Calculated properties

According to rev-vdW-DF2, F–H bond scission of HF* to F* + H* over Pt(111) has a F-H distance in the transition state (breaking bond) of 1.50 Å, a magnitude of the transition state's imaginary frequency (rigid slab) of 433 cm-1, a net Bader charge on the adsorbate in the transition state of -0.30 e and a zero-point correction to the forward barrier of -0.08 eV.